electron-induced dipolar dissociation of gaseous FeOCl into Cl⁻ and FeO⁺ / CCSD(T)//ωB97X-D3(BJ) (remark: not checked against measurements; some of this molecule's thresholds have a large triples correction; a ground state's spin is unsure) / 0 K thermochemical threshold energy: 9.13 eV
one Ti atom adsorbed on 2% biaxially tensile-strained free-standing pristine monolayer 1H-MoS$_2$, initial adsorption site, periodic layer of 81 atoms per supercell / HSE06+rVV10 on r2SCAN+rVV10 geometries / highest occupied molecular orbital (HOMO) energy with respect to the vacuum on the atom's side of the sheet: -4.37 eV / LUMO energy relative to the vacuum level on the atom's side: -4.03 eV
gas-phase dissociative ionization e⁻ + NiCl2(NHMe2) → NiCl2⁺ + HNMe2 + 2 e⁻ / B2GP-PLYP-D3(BJ)//ωB97X-D3(BJ) (remark: not checked against measurements; a ground state's spin is unsure) / 0 K thermochemical threshold energy: 12.94 eV
β-Si3N4(0001) with 6.0 NH2 and 6.0 NH per nm², band of the C-H stretch of CH3 bonded to N (the higher in wavenumber of 2 such; 2 modes per cell) at the reacting site after the step N-H* + SiMe3(NMe2) → N-SiMe2(NMe2)* + CH4, 1.5 nm² cell / PBEsol (remark: not checked against measurements; the product may have lower forms) / IR band intensity per simulation cell (electric field along the surface normal): 6.9 km/mol
a-InGaZnO (In:Ga:Zn = 3:2:1), O atom (of a hydroxyl; neighbours In at 2.04 Å (which has 5 O), In at 2.16 Å (6 O); H at 0.984 Å; 0.98 Å from the defect) at interstitial H (charge -1; as a hydroxyl; nearest metals In at 2.6 Å, In at 2.7 Å, In at 2.9 Å, In at 2.9 Å and Ga at 3.2 Å) / r2SCAN (remark: not checked against measurements; a learned potential made the glass; it may ionize in a larger cell; metals trap two of the electrons, and in HSE06 such forms are almost never as stable as charge +1; without the cell's charged background, about 0.2 eV higher per unit of positive charge; with the core hole its sign may differ) / initial-state O 1s core-level binding energy shift relative to the O average in the defect-free film: 0.58 eV / initial-state O 1s core-level binding energy shift relative to the same atom in the defect-free structure: 0.73 eV
gaseous Sb(OEt)3, name: triethoxoantimony / ωB97M-V//ωB97X-D3(BJ) (remark: not checked against measurements) / vertical IP: 9.47 eV / adiabatic IP (cation undergoes rearrangement): 8.40 eV / adiabatic electron affinity: 0.27 eV / vertical detachment energy of the anion: 2.21 eV
(-111)-oriented monoclinic HfO$_2$ after surface hydroxylation (2.3 × 10¹⁴ terminal and 2.3 × 10¹⁴ bridging OH groups/cm²), surface O atom (bonded to 3 Hf, and to Zr of the adsorbate; 1.1 Å below the adsorbate-free surface's top heavy atom) beside intact adsorbed Zr(NMe2)4, 0.76 nm⁻² coverage / r2SCAN on r2SCAN+rVV10 geometries (remark: at best metastable, as a reacted form is lower) / O Bader charge (ground state): -1.36 e / atoms-in-molecules (AIM) charge on O with the core vacancy present and its charge counted: -0.83 e
Si$_{0.5}$Ge$_{0.5}$(100)(2×1) with one Cl per dimer atom, etch step (*Si)SiCl3 → *SiCl + SiCl2(g) (SiCl2 leaving; once the site has reacted with 2 HCl), surface unit cell of 1.22 nm² / r2SCAN+rVV10 (remark: this method missed its lab check on barriers; includes the strain of a crowded layer; one random arrangement of the alloy) / barrier height: 1.64 eV / reverse barrier height referenced to the adsorbed products: 0.52 eV
alpha-Al2O3 (space group R-3c), Cl on O's site next to a vacancy of O, charge 0, spin 1/2, about C1 symmetry, nucleus: Cl with 4 Al at 2.17 to 2.33 Å, part of the defect, 2.27 Å from the atom with the most spin / PBEsol on HSE06 geometries / ³⁵Cl quadrupole coupling constant: 14.8 MHz / net unpaired spin inside the atomic Voronoi polyhedron: 0.022 electrons
the gas-phase ligand exchange InF3 + SiH2Cl2 → InClF2 + SiH2ClF / PW6B95-D3(BJ)//ωB97X-D3(BJ) (remark: not checked against measurements) / Δ$_r$H(298 K): -106.2 kJ mol⁻¹
the gas-phase ion-pair formation e⁻ + Nb(NtBu)(OH)2 → Nb(OH)2⁻ + NtBu⁺ (rearranged) + e⁻ / B2GP-PLYP-D3(BJ)//ωB97X-D3(BJ) (remark: not checked against measurements; spin-contaminated) / 0 K thermochemical threshold energy: 11.11 eV
O interstitial in amorphous InGaZnO$_4$ (cooling rate 270 K/ps), at a site where it rests at charge 0 as a peroxide ion, with O bonded to Zn at 2.00 Å, In at 2.09 Å, and O bonded to In at 2.12 Å, Zn at 2.27 Å, Zn at 2.32 Å / HISS (remark: a learned potential made the glass; not checked against measurements, and a related check on crystals missed; a single hole may be bound too weakly; one site in one model; includes a lasting rearrangement of the glass) / effective correlation energy U_eff: 0.19 eV
CH$_2$CN on Ni(111) / optB88-vdW//rev-vdW-DF2 (remark: the same calculation in rev-vdW-DF2 missed its lab check) / ΔE$_f$ (vs. CH$_4$(g), NH$_3$(g), H$_2$(g)): 2.74 eV
Ru (space group Fm-3m), In substituting for Ru at an intrinsic stacking fault (ISF) on (111) / PBEsol on rescaled r2SCAN geometries (VASP) (remark: not checked against measurements; the reference site may not be converged) / ΔE$_{seg}$ (site adjacent to the fault plane, nearest position, negative = segregation favored): 0.739 eV / ΔE$_{seg}$ (most favorable site near the fault, negative = segregation favored): -0.091 eV
a-InGaZnO (In:Ga:Zn = 2:1:3), O atom (bonded to 2 In and 1 Ga; 3.99 Å from the defect) at an O vacancy (charge +2; the missing O was bonded to 1 In, 1 Ga and 2 Zn; nearest metals Zn at 2.1 Å, Zn at 2.1 Å, In at 2.4 Å, Ga at 2.6 Å and In at 3.0 Å) / LAK on r2SCAN geometries (remark: such values missed their lab check; a learned potential made the glass) / ¹⁷O quadrupolar coupling constant C_Q: 3.99 MHz
gas-phase reaction TiCl4 + cyclo[CH2SiH2CH2SiH2] → Ti(CH2SiH2CH2SiH2Cl)Cl3, second reactant: a molecular model of a carbosilane ring of two Si; surface modeled: a low-k organosilicate / ωB97X-D3(BJ) / r(Ti–Cl) of the reacting bond in the first reactant: 2.16 Å / Mayer bond index for the Ti-Cl bond that reacts in the first reactant: 1.20 / Hirshfeld partial charge on the Ti atom of the first reactant: 0.42 e / length of the reacting Si–C bond in the second reactant: 1.89 Å / Si-C Mayer BO (reacting bond, reactant 2): 1.03 / Hirshfeld stockholder charge on the Si atom where the second reactant reacts: 0.34 e
reaction AlH2(acac)* → AlH(acac)* + H* on Cu(111), acac: acetylacetonate / harmonic transition-state theory on rev-vdW-DF2 (remark: this method missed its lab check on barriers; the saddle is mainly another motion than the bond's breaking; further bonds break past the saddle) / 200 °C forward rate constant, log10(k/s⁻¹): 12.1 / 300 °C forward rate constant, log10(k/s⁻¹): 12.4 / 400 °C forward rate constant, log10(k/s⁻¹): 12.6 / log10 of the reverse rate coefficient in s⁻¹ per surface site at 300 °C, for unit coverages of the reacting species: 10.2 / log10 of the reactive sticking probability at 300 °C: 0.0
OsAl (space group Pm-3m), interstitial F, most stable site, F next to 2 Al and 2 Os, F taken from F2 gas / RPBE on rescaled r2SCAN geometries (remark: not checked against measurements) / E$_{sol}$ (no ZPE): 1.59 eV / dissolution energy with r2SCAN zero-point correction: 1.62 eV
In-Ga-O in the amorphous phase (In:Ga at. ratio 3:1), Ga atom (bonded to 4 O; 3.52 Å from the defect) at an O vacancy holding one H (charge +1; as H on metal; the missing O was bonded to 1 In and 2 Ga; nearest metals Ga at 1.7 Å, In at 2.2 Å, Ga at 2.4 Å, Ga at 2.7 Å and Ga at 3.5 Å) / LAK on r2SCAN geometries (remark: such values missed their lab check; a learned potential made the glass) / nuclear quadrupole coupling constant C_Q of ⁷¹Ga: -13.8 MHz
gaseous GeFCl, name: chlorofluorogermylene / ωB97M-V//ωB97X-D3(BJ) / germanium 4p content of the orbital containing the added electron in the relaxed negative ion: 87 % / chlorine 3p content of the orbital containing the added electron in the relaxed negative ion: 6 % / fluorine 2p content of the orbital containing the added electron in the relaxed negative ion: 4 % / r$_{rms}$ of the extra electron's orbital in the relaxed anion: 2.0 Å
ZnEt2 adsorbed on fluorinated bixbyite In2O3(111), with 10.1 F per nm², coverage 0.56 × 10¹⁴ cm⁻², molecular state / RPBE-D3//r2SCAN+rVV10 (remark: not checked against measurements; its spin isn't that in which it was relaxed; the gap nearly closes, so it's sensitive to the cell and method; one of several forms of this termination; at best metastable, as a reacted form is lower in r2SCAN+rVV10) / adsorption energy, negative when adsorption is favourable: -1.27 eV
Zr$_3$Cu$_4$Si$_4$ (space group Immm), r2SCAN-optimized geometry with lattice parameters a < b < c / HSE06 + Boltzmann transport with a constant mean free path (remark: the same calculation in r2SCAN missed its lab check) / apparent carrier concentration from the magnitude of the mean Hall coefficient at 295 K: 2.35 ×10²² cm⁻³ / Hall mobility per nanometre of carrier mean free path (T = 295 K): 1.39 cm²/(V s)
gas-phase dissociative ionization e⁻ + tBuI → tBu + I⁺ + 2 e⁻, parent molecule: tert-butyl iodide / PBE0-D3(BJ)//ωB97X-D3(BJ) / 0 K thermochemical threshold energy: 12.56 eV
clean W(110), MoOF4 adsorbed on a full inhibitor layer of aniline (bound by aniline → C6H6N* + ½ H2; 2.0 per nm²), less one molecule per cell,, 1.48 nm² surface unit cell / optB88-vdW//r2SCAN+rVV10 (remark: not checked against measurements) / energy change on adsorption of the intact molecule (negative if bound): -4.22 eV
h-BN, sodium substitutional on boron (NaB) / HSE06 / nearest-neighbor Na-N distance (charge state +1): 2.24 Å / Na displacement from the ideal lattice site, charge state +1: 1.38 Å / nearest-neighbor Na-N distance (charge state 0): 2.23 Å / Na displacement from the ideal lattice site, charge state 0: 1.33 Å / nearest-neighbor Na-N distance (charge state -1): 2.22 Å / Na displacement from the ideal lattice site, charge state -1: 1.21 Å
freestanding (111)-oriented Hf$_{0.5}$Zr$_{0.5}$O$_2$ thin film 5 cation layers thick, cut from the ferroelectric orthorhombic Pca2_1 phase, spontaneous polarization along c, Hf and Zr on alternating atomic planes, positive surface decorated with Cl⁻ and negative surface with H⁺, each at 1 per 45 Å² / r2SCAN+rVV10 (remark: not checked against measurements) / mean d(M–Cl_2c) at the P⁺ surface: 2.70 Å / mean QTAIM charge of Cl with 2 nearest-neighbour cations at the polarisation's positive face: -0.70 e / mean d(M–O_2c) at the P⁺ surface: 2.00 Å / mean QTAIM charge of O with 2 nearest-neighbour cations at the polarisation's positive face: -1.25 e / mean d(M–O_3c) at the P⁺ surface: 2.17 Å / mean QTAIM charge of O with 3 nearest-neighbour cations at the polarisation's positive face: -1.33 e
a-InGaZnO (In:Ga:Zn = 1:3:2), O atom (bonded to 2 Ga and 2 Zn; 2.98 Å from the defect) at an O vacancy holding one H (charge -1; as H on metal; the missing O was bonded to 1 In and 3 Ga; nearest metals Ga at 1.8 Å, Ga at 2.2 Å, In at 2.2 Å, Ga at 2.4 Å and Ga at 3.0 Å) / HSE06 on r2SCAN geometries (remark: such values missed their lab check; a learned potential made the glass; metals trap two of the electrons, and in HSE06 such forms are almost never as stable as charge +1; includes a lasting rearrangement of the glass) / ¹⁷O quadrupolar coupling constant C_Q: 3.96 MHz
Ta$_2$C (space group P-3m1), hydrogen trapped by the carbon vacancy, nearest neighbors of H: 6 Ta / r2SCAN / minimum H-Ta distance: 2.22 Å / off-center displacement of H from the vacancy at the nearest ideal C site: 0.00 Å
clean (100) surface of TiN, C atom (bonded to 3 F and C; one of 2 alike) of intact adsorbed hexafluoroacetylacetone (enol), 0.86 nm⁻² coverage / r2SCAN ΔSCF on r2SCAN+rVV10 geometries (remark: its lab check passed, but had no case like this; at best metastable, as a reacted form is lower) / C 1s core-electron binding energy (CEBE) from E$_F$ on a scale anchored to one measured line: 292.21 eV
*CH$_3$C + *O → *CH$_2$C + *OH on Mo(110) / r2SCAN+rVV10//rev-vdW-DF2 (remark: the same calculation in rev-vdW-DF2 missed its lab check) / activation energy relative to the separately adsorbed reactants: 1.63 eV
one In atom on free-standing graphene with a six-atom hole (one ring) whose 6 rim atoms each carry one F, where it lands / r2SCAN+rVV10 (remark: this method missed its lab check) / absolute out-of-plane displacement from the sheet mid-plane: 2.45 Å
(001)-oriented ferroelectric BaTiO$_3$ film (P4mm) sandwiched between short-circuited nickel-terminated NiAl(001) electrodes, 17 cation layers, TiO$_2$-terminated, CsCl-type NiAl strained to match the film, abrupt interfaces, single domain / r2SCAN+rVV10 (remark: not checked against measurements; carriers spilled into the film in r2SCAN+rVV10, so barriers and fields reflect a pinned band edge, not the interface) / out-of-plane E-field in the film (negative if depolarizing): -1.2 MV/cm